Relaxed structures from a DFT study of an In vacancy near the interface of Al2O3 on cation-terminated In0.5Ga0.5As(001)

They can include metastable forms and reference structures, such as a clean host or a free molecule. Learned potentials proposed many of the starting structures, and made any amorphous part.

A periodic cell (Al58As48Ga28H2In27O98, charge +3), relaxed in r2SCAN:
261
Lattice="11.849 0 0 0 11.7451 0 0.4268 0.5867 31.418" pbc="T T T"
In 0.389 0.097 0.001
In 6.517 5.487 0.045
Ga 9.077 3.049 0.119
O 7.454 10.346 0.083
Ga 2.579 3.319 0.214
In 11.609 6.305 0.263
In 6.005 0.069 0.392
Ga 8.779 9.056 0.394
Ga 2.893 9.213 0.841
As 4.325 4.706 1.523
As 7.604 1.732 1.649
As 10.335 10.654 1.591
As 10.242 4.593 1.71
As 7.497 7.36 1.695
As 1.634 1.632 1.77
As 1.558 7.491 1.823
As 4.347 10.664 2.068
In 5.904 3.224 3.022
Ga 8.982 0.203 3.1
In 11.872 3.091 3.13
Ga 3.127 6.152 3.141
In 11.745 9.127 3.118
Ga 8.864 6.014 3.19
In 5.976 8.921 3.163
Ga 2.87 0.358 3.406
As 1.645 4.668 4.543
As 10.278 7.527 4.596
As 7.582 10.483 4.564
As 10.327 1.603 4.719
As 4.429 1.744 4.704
As 7.524 4.555 4.659
As 4.311 7.643 4.722
As 1.41 10.605 4.805
Ga 3.346 3.569 5.82
Ga 8.956 9.043 6.008
In 6.06 0.225 6.106
Ga 8.932 3.124 6.134
In 0.099 6.154 6.065
In 6.02 6.167 6.103
Ga 2.908 9.109 6.187
As 11.875 0.382 6.266
As 10.303 4.679 7.515
As 10.36 10.565 7.453
As 7.602 1.69 7.621
As 4.433 4.698 7.647
As 1.638 7.584 7.621
As 7.62 7.637 7.575
As 4.393 10.541 7.582
Ga 8.986 0.229 9.036
Ga 8.959 6.154 9.049
In 11.897 9.084 9.037
In 6.042 3.182 9.081
Ga 3.036 6.164 9.067
In 5.998 9.038 9.089
In 11.647 3.407 9.31
Ga 3.344 11.676 9.438
As 1.707 4.661 10.519
As 7.625 4.687 10.533
As 10.34 7.588 10.527
As 7.635 10.509 10.515
As 10.32 1.626 10.596
As 4.429 1.754 10.577
As 4.422 7.546 10.563
As 1.618 10.48 10.606
In 6.104 0.27 12.045
Ga 8.975 3.228 12.031
Ga 3.024 8.976 12.024
Ga 8.961 9.021 12.019
Ga 3.021 3.202 12.051
In 6.058 6.128 12.089
In 11.94 6.139 12.07
In 11.952 0.243 12.158
As 4.415 10.492 13.346
As 1.66 1.819 13.522
As 7.637 1.808 13.504
As 4.42 4.643 13.485
As 10.368 4.637 13.533
As 10.306 10.455 13.499
As 1.662 7.61 13.564
As 7.655 7.588 13.567
Ga 3.102 12.007 14.764
Ga 9.007 0.279 14.91
In 6.003 9.141 14.922
In 5.969 3.193 15.043
Ga 3.068 6.106 14.96
Ga 9.023 6.07 15.072
In 11.808 8.984 15.1
In 11.93 3.235 15.15
As 1.624 10.701 16.2
As 4.515 1.454 16.345
As 7.472 10.773 16.319
As 4.51 7.56 16.386
As 10.386 1.568 16.5
As 7.659 4.55 16.526
As 1.783 4.716 16.507
As 10.381 7.43 16.695
Ga 2.913 9.058 17.421
Ga 8.773 9.124 17.523
Ga 3.094 2.908 17.64
In 6.442 6.458 17.811
In 0.46 0.481 18.043
Ga 8.902 2.813 18.015
O 1.522 8.026 18.145
In 6.11 0.4 18.326
In 0.519 6.204 18.341
O 7.387 8.184 18.404
O 1.639 2.135 18.581
O 7.886 1.495 18.929
O 4.373 3.346 18.928
H 9.678 3.728 18.994
O 2.827 10.041 19.078
O 8.772 10.178 19.135
O 3.414 6.045 19.497
O 4.348 0.72 19.586
Al 1.364 9.001 19.596
O 5.755 10.277 19.672
O 0.775 4.641 19.768
Al 4.616 4.851 19.781
O 6.112 5.842 19.791
Al 7.248 9.317 19.787
O 11.509 9.346 19.839
O 11.695 11.773 19.959
Al 1.189 2.967 20.078
Al 10.218 10.662 20.146
Al 4.058 10.806 20.144
O 11.831 6.976 20.475
Al 4.412 2.259 20.579
Al 8.062 1.479 20.76
O 11.499 2.519 20.808
O 6.317 2.197 20.893
O 2.306 8.336 20.939
Al 3.153 6.836 20.986
O 9.622 0.504 21.123
O 2.649 2.953 21.081
O 7.239 8.231 21.22
Al 0.519 5.532 21.257
O 4.812 4.035 21.363
Al 6.254 6.725 21.364
Al 11.036 8.358 21.351
O 9.62 9.577 21.449
O 8.609 3.111 21.49
Al 11.459 0.871 21.648
O 3.226 10.636 21.788
Al 10.337 3.304 21.937
Al 6.754 3.699 21.898
O 7.391 11.921 21.923
O 2.185 5.684 21.987
O 4.606 6.955 21.981
O 4.343 1.206 22.165
O 11.018 4.922 22.231
O 1.288 0.944 22.379
Al 3.124 4.098 22.438
O 6.994 5.451 22.356
O 9.93 7.405 22.481
Al 8.531 8.572 22.536
O 0.383 9.067 22.522
Al 2.2 9.265 22.461
Al 6.027 1.098 22.595
Al 9.024 11.481 22.819
Al 2.907 12.12 22.818
O 10.904 11.456 23.049
O 11.046 2.318 23.236
O 6.569 2.708 23.349
Al 10.35 6.04 23.486
O 1.648 3.766 23.597
O 2.937 8.125 23.629
O 4.224 4.786 23.676
O 8.594 9.969 23.724
Al 1.078 2.078 23.785
Al 3.863 6.589 23.779
Al 11.858 10.239 23.82
O 7.646 7.694 23.881
O 8.868 1.161 23.963
Al 7.39 5.975 24.032
O 1.848 10.363 24.057
O 9.034 5.167 24.244
O 2.827 1.334 24.343
O 6.189 0.475 24.363
O 11.822 6.389 24.425
Al 7.362 1.786 24.597
Al 1.233 5.121 24.717
O 5.305 6.807 24.781
Al 10.349 1.657 24.893
Al 2.472 9.017 25.089
O 12.126 1.458 25.232
Al 5.094 4.759 25.238
O 2.694 5.939 25.241
Al 8.235 8.939 25.16
O 11.075 9.551 25.238
O 6.867 4.809 25.255
O 6.412 9.571 25.47
O 9.531 7.555 25.594
Al 8.582 4.118 25.712
Al 11.485 7.784 25.707
O 10.266 3.329 25.771
Al 6.055 11.258 25.83
Al 3.692 1.561 25.864
Al 5.47 8.159 25.925
O 4.626 3.13 25.97
O 7.843 2.501 26.09
O 1.328 8.339 26.21
O 3.809 8.809 26.207
O 1.064 4.337 26.309
O 9.78 12.212 26.297
O 4.571 11.898 26.534
Al 10.366 10.481 26.716
Al 0.755 1.061 26.847
O 8.69 9.658 26.792
O 4.6 5.451 26.945
Al 2.684 5.151 26.975
O 11.247 6.554 27.034
O 12.149 11.174 27.048
O 2.395 1.575 27.115
Al 11.452 3.646 27.07
Al 9.489 6.597 27.066
O 6.674 7.53 27.16
O 6.913 12.032 27.21
O 8.803 5 27.27
Al 8.454 1.205 27.367
Al 2.698 8.16 27.6
Al 4.879 3.763 27.731
O 11.549 2.058 27.885
O 2.06 6.497 27.971
Al 7.885 8.719 28.145
O 3.115 3.893 28.209
Al 5.678 6.376 28.167
O 10.971 9.363 28.204
Al 5.379 0.548 28.308
Al 0.406 6.165 28.387
O 4.312 7.732 28.417
O 4.896 2.219 28.488
O 8.879 2.604 28.545
O 6.339 4.636 28.476
O 9.04 7.376 28.538
Al 0.438 10.419 28.603
Al 3.062 2.058 28.741
Al 8.069 4.168 28.715
O 11.768 4.489 28.663
O 2.05 9.57 28.678
O 6.529 9.7 28.857
O 9.1 11.958 28.852
O 3.709 11.985 29.115
Al 10.431 1.386 29.181
Al 10.27 8.34 29.506
Al 5.343 8.595 29.556
O 11.675 7.118 29.674
O 8.806 9.436 29.744
Al 3.087 10.535 29.748
Al 7.805 10.96 29.674
O 11.713 11.767 29.669
O 6.212 7.06 29.826
O 6.43 12.157 29.777
O 1.725 2.189 29.943
Al 0.568 3.526 30.008
O 8.332 4.663 30.457
O 10.858 2.637 30.573
O 4.263 9.478 30.607
H 4.09 3.343 30.67
O 1.387 4.692 31.082
O 2.146 10.813 31.213
O 10.598 8.52 31.295

A periodic cell (Al58As48Ga28H2In27O98, charge +2, net moment 1 μB), relaxed in r2SCAN:
261
Lattice="11.849 0 0 0 11.7451 0 0.4268 0.5867 31.418" pbc="T T T"
In 0.475 0.068 0.052
Ga 9.186 3.135 0.096
Ga 2.721 3.293 0.174
O 8.098 10.647 0.166
In 11.511 6.666 0.309
In 6.299 0.068 0.484
Ga 2.942 9.163 0.854
Ga 9.153 9.31 0.924
As 4.46 4.712 1.456
As 7.795 1.811 1.719
As 10.333 4.722 1.676
As 7.623 7.497 1.714
As 1.65 1.695 1.802
As 1.593 7.531 1.933
As 4.506 10.619 1.981
As 10.805 10.694 2.11
In 6.041 3.327 3.047
Ga 3.372 0.704 3.054
Ga 3.193 6.068 3.099
In 0.091 3.252 3.186
Ga 8.973 6.133 3.23
Ga 9.149 0.317 3.261
In 6.075 8.935 3.283
In 0.541 9.232 3.799
As 1.709 4.714 4.613
As 7.66 10.56 4.617
As 4.548 1.889 4.743
As 7.592 4.681 4.684
As 4.346 7.575 4.662
As 10.388 7.65 4.657
As 10.357 1.835 4.841
Ga 2.653 9.002 5.831
As 11.869 0.265 6.028
In 5.985 0.173 6.132
Ga 2.955 3.229 6.095
In 11.882 6.109 6.135
Ga 9.004 9.104 6.082
Ga 8.867 3.239 6.25
In 5.967 6.144 6.155
As 4.16 10.473 7.372
As 1.469 1.699 7.505
As 10.357 10.716 7.537
As 7.503 1.724 7.627
As 4.331 4.664 7.601
As 10.25 4.708 7.633
As 1.616 7.591 7.59
As 7.569 7.69 7.575
Ga 2.936 0.211 8.959
In 5.836 9.118 8.965
In 11.89 9.116 9.025
Ga 8.911 0.339 9.101
In 5.93 3.225 9.106
In 11.813 3.217 9.099
Ga 2.997 6.147 9.069
Ga 8.899 6.212 9.074
As 4.286 1.716 10.458
As 1.605 4.698 10.506
As 7.557 4.721 10.524
As 4.366 7.596 10.519
As 10.289 7.651 10.514
As 7.517 10.541 10.451
As 1.606 10.564 10.519
As 10.281 1.737 10.594
In 5.975 0.321 11.954
Ga 2.967 3.221 11.959
Ga 8.924 3.269 12.019
In 11.88 6.173 12.04
Ga 2.958 9.053 11.951
Ga 8.876 9.075 11.978
In 11.889 0.26 12.079
In 5.988 6.173 12.061
As 4.356 10.523 13.32
As 7.555 1.821 13.443
As 4.357 4.657 13.438
As 1.609 1.834 13.465
As 10.315 4.675 13.522
As 7.607 7.612 13.54
As 1.62 7.653 13.514
As 10.244 10.494 13.461
Ga 3.041 0.288 14.74
Ga 8.938 0.318 14.872
Ga 3.013 6.13 14.92
In 5.948 9.167 14.884
In 5.92 3.215 14.998
In 11.756 9.007 15.049
In 11.892 3.246 15.104
Ga 8.98 6.098 15.066
As 1.573 10.711 16.183
As 4.481 1.469 16.316
As 7.431 10.78 16.294
As 4.473 7.574 16.352
As 10.338 1.594 16.469
As 7.607 4.559 16.506
As 1.75 4.716 16.481
As 10.362 7.449 16.673
Ga 2.882 9.07 17.394
Ga 8.744 9.13 17.497
Ga 3.07 2.909 17.635
In 6.393 6.465 17.798
In 0.411 0.495 18.016
Ga 8.86 2.825 18.002
O 1.517 8.019 18.141
In 6.089 0.396 18.31
In 0.523 6.193 18.344
O 7.365 8.181 18.382
O 1.618 2.127 18.573
O 7.865 1.491 18.925
O 4.349 3.333 18.93
H 9.629 3.736 18.992
O 2.829 10.032 19.07
O 8.761 10.173 19.113
O 3.384 6.022 19.503
O 4.344 0.706 19.589
Al 1.377 8.996 19.592
O 5.751 10.265 19.672
O 0.757 4.616 19.77
Al 4.595 4.836 19.784
O 6.086 5.833 19.783
Al 7.241 9.302 19.774
O 11.526 9.338 19.84
O 11.678 11.768 19.94
Al 1.178 2.946 20.078
Al 10.213 10.64 20.131
Al 4.058 10.789 20.144
O 11.82 6.949 20.462
Al 4.406 2.243 20.584
Al 8.048 1.468 20.758
O 11.492 2.497 20.82
O 6.308 2.199 20.897
O 2.3 8.315 20.939
Al 3.132 6.807 20.999
O 9.609 0.481 21.121
O 2.633 2.92 21.085
O 7.228 8.206 21.199
Al 0.495 5.506 21.259
Al 11.039 8.335 21.338
O 4.784 4.019 21.368
Al 6.236 6.706 21.362
O 9.615 9.528 21.403
O 8.604 3.09 21.503
Al 11.46 0.843 21.644
O 3.225 10.606 21.792
Al 6.751 3.682 21.913
O 7.38 11.917 21.927
Al 10.332 3.281 21.953
O 2.161 5.652 21.993
O 4.588 6.915 21.985
O 4.343 1.181 22.17
O 11.001 4.902 22.244
O 1.292 0.913 22.388
Al 3.109 4.07 22.439
O 6.966 5.432 22.361
O 9.943 7.385 22.479
Al 8.535 8.544 22.504
O 0.377 9.038 22.522
Al 2.195 9.232 22.471
Al 6.021 1.076 22.623
Al 9.016 11.486 22.819
Al 2.913 12.086 22.824
O 10.902 11.428 23.034
O 11.057 2.3 23.249
O 6.555 2.689 23.364
Al 10.324 6.024 23.504
O 1.654 3.734 23.614
O 2.925 8.08 23.635
O 4.206 4.731 23.702
O 8.6 9.954 23.68
Al 1.094 2.045 23.797
Al 3.861 6.543 23.812
O 7.657 7.675 23.843
Al 11.846 10.207 23.821
O 8.873 1.167 23.957
Al 7.303 5.979 24.055
O 1.836 10.314 24.068
O 8.991 5.165 24.247
O 2.847 1.262 24.366
O 6.21 12.199 24.39
O 11.802 6.342 24.458
Al 7.368 1.777 24.615
Al 1.24 5.093 24.742
O 5.344 6.792 24.732
Al 10.362 1.659 24.897
Al 8.229 8.924 25.11
Al 2.451 8.963 25.1
O 12.142 1.436 25.242
Al 5.085 4.606 25.247
O 6.845 4.76 25.259
O 2.69 5.923 25.27
O 11.07 9.537 25.25
O 6.41 9.527 25.405
O 9.522 7.544 25.572
Al 8.586 4.126 25.713
Al 11.454 7.751 25.72
O 10.286 3.337 25.787
Al 3.747 1.42 25.89
Al 5.45 8.14 25.894
Al 6.125 11.206 25.86
O 4.681 2.986 25.982
O 7.875 2.503 26.093
O 1.298 8.294 26.225
O 3.78 8.73 26.22
O 1.096 4.28 26.323
O 9.8 12.221 26.266
O 4.623 11.767 26.558
O 8.641 9.678 26.719
Al 10.333 10.487 26.71
Al 0.795 1.028 26.847
O 4.591 5.32 26.919
Al 2.676 5.075 27.04
O 2.454 1.45 27.142
Al 11.471 3.648 27.088
Al 9.424 6.632 27.076
O 11.19 6.557 27.081
O 6.617 7.459 27.098
O 12.135 11.16 27.085
O 6.999 12.021 27.222
O 8.783 5.012 27.269
Al 8.513 1.238 27.359
Al 2.647 8.066 27.596
Al 4.924 3.62 27.75
O 11.618 2.058 27.886
O 1.968 6.424 28.005
Al 5.651 6.301 28.127
Al 7.673 8.821 28.055
O 3.169 3.772 28.238
O 10.864 9.422 28.233
O 4.212 7.532 28.417
Al 5.494 12.048 28.384
O 4.993 2.049 28.497
O 6.335 4.579 28.494
Al 12.155 6.187 28.476
O 8.907 7.439 28.494
O 6.093 9.706 28.467
O 8.899 2.62 28.567
Al 0.398 10.395 28.637
Al 8.082 4.178 28.723
O 11.793 4.473 28.695
O 1.996 9.499 28.702
Al 3.154 1.903 28.768
O 9.299 12.001 28.794
Al 10.57 1.422 29.212
O 3.789 11.863 29.172
Al 5.232 8.54 29.436
Al 10.039 8.452 29.484
O 8.471 9.459 29.574
O 6.232 7.093 29.749
O 11.467 7.144 29.73
O 11.76 11.754 29.741
Al 3.07 10.44 29.761
Al 8.191 11.13 29.826
O 1.79 2.087 29.942
O 6.622 11.98 29.886
Al 0.704 3.497 29.993
O 8.397 4.716 30.445
O 10.958 2.655 30.59
O 4.213 9.341 30.606
H 4.205 3.139 30.723
O 1.552 4.623 31.045
O 10.567 8.855 31.195
O 2.18 10.765 31.248
In 7.048 6.217 31.404

A periodic cell (Al58As48Ga28H2In27O98, charge +2, net moment 1 μB), relaxed in r2SCAN:
261
Lattice="11.849 0 0 0 11.7451 0 0.4268 0.5867 31.418" pbc="T T T"
In 0.503 0.115 0.012
Ga 9.138 3.096 0.086
O 7.872 10.551 0.132
Ga 2.68 3.304 0.193
In 11.484 6.579 0.269
In 6.172 0.049 0.466
Ga 8.982 9.236 0.822
Ga 2.948 9.172 0.855
As 4.417 4.724 1.519
As 7.725 1.778 1.7
As 10.312 4.658 1.654
As 7.556 7.426 1.743
As 1.732 1.654 1.793
As 10.575 10.759 1.829
As 1.577 7.494 1.867
As 4.448 10.629 2.044
In 0.134 3.193 3.109
In 5.98 3.255 3.054
Ga 9.14 0.329 3.243
Ga 8.908 5.993 3.189
Ga 3.159 6.096 3.171
In 6.033 8.937 3.265
In 0.097 9.168 3.313
Ga 3.042 0.397 3.397
As 1.738 4.644 4.608
As 10.375 7.484 4.597
As 7.696 10.538 4.649
As 4.538 1.791 4.717
As 7.596 4.564 4.702
As 4.35 7.615 4.74
As 10.511 1.733 4.81
As 1.648 10.663 4.859
Ga 8.746 8.721 5.862
Ga 3.069 3.204 6.091
In 0.159 6.101 6.127
In 5.974 6.072 6.137
In 6.051 0.203 6.161
Ga 9.036 3.184 6.212
Ga 3.01 9.085 6.247
As 11.91 0.177 6.326
As 1.635 1.698 7.509
As 7.639 1.703 7.638
As 4.362 4.652 7.633
As 10.355 4.702 7.62
As 7.567 7.581 7.639
As 4.407 10.559 7.638
As 1.621 7.641 7.658
In 11.77 9.254 8.921
Ga 3.008 0.263 9.082
In 6.003 3.225 9.105
In 11.92 3.195 9.062
Ga 3.025 6.156 9.094
Ga 8.996 6.153 9.098
In 5.971 9.09 9.103
Ga 8.761 0.53 9.435
As 4.375 1.753 10.525
As 1.653 4.692 10.527
As 10.334 7.668 10.509
As 1.602 10.559 10.497
As 7.612 4.714 10.55
As 4.411 7.575 10.563
As 7.594 10.513 10.594
As 10.394 1.788 10.667
Ga 2.973 9.046 11.941
In 6 0.333 12.046
Ga 3.024 3.246 11.993
In 11.934 6.187 12.034
In 11.962 0.237 12.128
Ga 8.972 3.305 12.071
In 6.037 6.158 12.093
Ga 8.979 9.038 12.064
As 4.361 10.512 13.339
As 7.613 1.835 13.483
As 1.657 1.851 13.486
As 4.404 4.663 13.48
As 10.367 4.709 13.548
As 1.653 7.662 13.527
As 10.308 10.496 13.514
As 7.641 7.608 13.579
Ga 3.071 0.299 14.752
Ga 8.982 0.317 14.897
Ga 3.048 6.142 14.928
In 5.976 9.17 14.898
In 5.957 3.215 15.03
In 11.93 3.255 15.117
Ga 9.016 6.104 15.09
In 11.807 9.001 15.088
As 1.613 10.721 16.198
As 4.506 1.472 16.333
As 7.457 10.79 16.303
As 4.498 7.58 16.367
As 10.372 1.603 16.484
As 7.647 4.564 16.523
As 1.78 4.733 16.487
As 10.387 7.454 16.698
Ga 2.911 9.078 17.405
Ga 8.764 9.137 17.496
Ga 3.084 2.919 17.626
In 6.421 6.467 17.797
In 0.436 0.497 18.022
Ga 8.889 2.832 18.01
O 1.532 8.033 18.137
In 6.102 0.406 18.307
In 0.539 6.204 18.337
O 7.38 8.191 18.377
O 1.63 2.14 18.567
O 7.878 1.502 18.921
O 4.36 3.344 18.924
H 9.66 3.736 19.004
O 2.836 10.042 19.077
O 8.768 10.185 19.111
O 3.386 6.032 19.496
O 4.349 0.716 19.585
Al 1.379 9.007 19.587
O 5.756 10.277 19.666
O 0.762 4.629 19.764
Al 4.6 4.848 19.776
O 6.089 5.846 19.778
Al 7.247 9.314 19.764
O 11.525 9.345 19.829
O 11.688 11.774 19.943
Al 1.183 2.958 20.069
Al 10.219 10.652 20.125
Al 4.065 10.802 20.143
O 11.829 6.963 20.46
Al 4.41 2.255 20.573
Al 8.053 1.478 20.75
O 11.496 2.507 20.809
O 6.311 2.204 20.887
O 2.302 8.329 20.935
Al 3.135 6.821 20.989
O 9.613 0.494 21.113
O 2.638 2.933 21.077
O 7.23 8.219 21.19
Al 0.501 5.518 21.252
Al 11.04 8.346 21.33
O 4.792 4.029 21.359
Al 6.238 6.719 21.355
O 9.62 9.546 21.403
O 8.605 3.101 21.493
Al 11.46 0.856 21.637
O 3.23 10.62 21.791
Al 10.333 3.292 21.938
Al 6.75 3.691 21.9
O 7.383 11.925 21.917
O 2.167 5.666 21.988
O 4.59 6.931 21.977
O 4.344 1.197 22.162
O 11.003 4.912 22.231
O 6.971 5.44 22.347
O 1.29 0.924 22.378
Al 3.111 4.08 22.429
O 9.937 7.394 22.464
Al 8.533 8.555 22.493
O 0.377 9.052 22.513
Al 2.196 9.248 22.464
Al 6.023 1.086 22.608
Al 9.017 11.49 22.807
Al 2.913 12.104 22.812
O 10.9 11.441 23.03
O 11.051 2.309 23.236
O 6.559 2.697 23.352
Al 10.324 6.033 23.487
O 1.647 3.745 23.599
O 2.923 8.095 23.628
O 4.204 4.746 23.686
O 8.592 9.961 23.671
Al 1.087 2.057 23.785
Al 3.851 6.555 23.791
O 7.644 7.683 23.829
Al 11.847 10.221 23.811
O 8.869 1.166 23.953
Al 7.322 5.98 24.035
O 1.834 10.329 24.063
O 8.997 5.168 24.232
O 6.202 0.462 24.379
O 2.841 1.283 24.352
O 11.802 6.359 24.434
Al 7.364 1.781 24.603
Al 1.229 5.103 24.722
O 5.323 6.793 24.732
Al 10.355 1.664 24.887
Al 8.219 8.931 25.096
Al 2.448 8.978 25.093
O 12.133 1.445 25.227
Al 5.083 4.653 25.233
O 6.846 4.776 25.244
O 11.064 9.544 25.233
O 2.68 5.93 25.252
O 6.398 9.538 25.4
O 9.514 7.551 25.549
Al 8.579 4.128 25.701
Al 11.451 7.762 25.698
O 10.275 3.339 25.774
Al 3.737 1.457 25.872
Al 5.442 8.146 25.885
Al 6.113 11.219 25.851
O 4.669 3.023 25.963
O 7.862 2.509 26.081
O 1.293 8.307 26.214
O 3.776 8.747 26.215
O 1.076 4.297 26.306
O 9.792 12.228 26.273
O 4.613 11.801 26.549
O 8.638 9.681 26.703
Al 10.329 10.488 26.693
Al 0.782 1.037 26.831
O 4.582 5.352 26.91
Al 2.665 5.097 27.009
Al 9.422 6.632 27.048
O 11.186 6.56 27.048
O 2.436 1.481 27.118
Al 11.459 3.653 27.076
O 6.611 7.467 27.089
O 12.138 11.162 27.055
O 6.982 12.032 27.217
O 8.776 5.017 27.253
Al 8.498 1.249 27.356
Al 2.647 8.086 27.591
Al 4.904 3.657 27.728
O 11.602 2.062 27.873
O 1.97 6.441 27.984
Al 7.682 8.811 28.039
Al 5.642 6.32 28.124
O 3.146 3.802 28.208
O 10.868 9.43 28.215
Al 12.158 6.194 28.436
O 4.211 7.56 28.416
Al 5.449 12.108 28.352
O 4.957 2.091 28.476
O 8.885 2.637 28.546
O 6.322 4.597 28.478
O 8.909 7.432 28.471
O 6.129 9.703 28.489
Al 0.403 10.403 28.609
Al 3.124 1.949 28.741
Al 8.067 4.189 28.709
O 11.778 4.487 28.68
O 2 9.514 28.693
O 9.252 12.017 28.821
Al 10.557 1.414 29.2
O 3.748 11.898 29.152
Al 5.238 8.552 29.443
Al 10.041 8.445 29.457
O 8.493 9.466 29.539
O 11.49 7.162 29.685
O 11.776 11.767 29.707
O 6.219 7.089 29.755
Al 3.065 10.462 29.757
Al 8.078 11.12 29.771
O 6.542 12.033 29.849
O 1.779 2.141 29.93
Al 0.666 3.529 29.997
O 8.359 4.702 30.445
O 10.932 2.655 30.571
O 4.219 9.372 30.601
H 4.197 3.298 30.672
O 1.5 4.647 31.071
O 10.488 8.759 31.199
O 2.177 10.775 31.251
In 6.978 6.169 31.414
